At the HSE06 level, RaAg2GeSe4 (No. 23) shows a calculated VBM–CBM gap of 1.1 eV.
According to HSE06, LiRhSeS (P3m1) has a calculated VBM–CBM gap of 1.7 eV.
At the HSE06 level, Pb2GaNbO6 (No. 8) shows a calculated VBM–CBM gap of 3.3 eV.
At the r2SCAN+rVV10 level, NaAgSn2Te4 (No. 166) shows a calculated VBM–CBM gap of 0.0 eV.